Calculated properties

We ran r²SCAN on HSE06 geometries on technetium incorporated on the silicon sublattice in 4H-SiC (4H polytype, charge 0, spin 1/2, on the quasi-cubic site of Si, about C1 symmetry, nucleus: Si with 4 C at 1.87 to 1.89 Å, 3.12 Å from the atom with the most spin) (remark: the isotropic part lacks core polarization) and found that its isotropic ²⁹Si hyperfine coupling a is -39.6 MHz and its axial ²⁹Si hyperfine coupling b (A∥ = a + 2b) is -3.23 MHz.